Simulation summary

At the DFT-r2SCAN level, Pd4Ca2Ge3 in Cmce shows a bulk modulus of 106 GPa. According to r2SCAN+D4, Ta3SiTe6 in Pnma has a bulk modulus of 37 GPa. At the DFT (LDA) level, Zr6CN in P-31c shows a bulk modulus of 140 GPa. According to DFT-r2SCAN, CuScSnS3 in Cmc21 has a bulk modulus of 45 GPa. At the r2SCAN+U level, Mn7SiO12 in I41/acd shows a bulk modulus of 183 GPa. At the DFT-r2SCAN level, InCrO3 in R-3 shows a bulk modulus of 201 GPa. According to DFT-r2SCAN, Hf3C2N in P-3m1 has a bulk modulus of 256 GPa. According to DFT-r2SCAN, platinum digermanide (PtGe2) in Fm-3m has a bulk modulus of 130 GPa. At the DFT-r2SCAN level, Mo2Tb2C3 in C2/m shows a bulk modulus of 165 GPa. According to r2SCAN+rVV10, Cu3Ca2O5 in Cmmm has a bulk modulus of 133 GPa. At the DFT (LDA) level, Ni6InSi in P4/mmm shows a bulk modulus of 222 GPa. At the DFT-r2SCAN level, Rh8Ni in I4/mmm shows a bulk modulus of 272 GPa. At the DFT-r2SCAN level, Bi5InLa8 in I-4 shows a bulk modulus of 49 GPa. According to DFT-r2SCAN, Hf24LiSi15 in Imm2 has a bulk modulus of 145 GPa. At the r2SCAN+rVV10 level, Ho5PbTe5 in C2/m shows a bulk modulus of 54 GPa. According to DFT-r2SCAN, Zn11Sr in I41/amd has a bulk modulus of 82 GPa. At the r2SCAN+rVV10 level, PdSeO3 in C2/m shows a bulk modulus of 37 GPa. According to r2SCAN+rVV10, La2Ag2Sn3 in Cmcm has a bulk modulus of 73 GPa. According to DFT-r2SCAN, Ru6CaP4 in P-6m2 has a bulk modulus of 236 GPa. At the r2SCAN+U level, TiHf2O6 in C2/m shows a bulk modulus of 234 GPa. At the r2SCAN+rVV10 level, Y2SiSe in I41/amd shows a bulk modulus of 75 GPa. According to DFT-r2SCAN, Ni10ThLu in Pmmm has a bulk modulus of 173 GPa. According to r2SCAN+rVV10, Al6Ge5 in R-3c has a bulk modulus of 76 GPa. In the lab, Ni3Al (Pm-3m) shows a bulk modulus of 174 GPa. According to r2SCAN+rVV10, gamma′-trinickel aluminide has a bulk modulus of 208 GPa.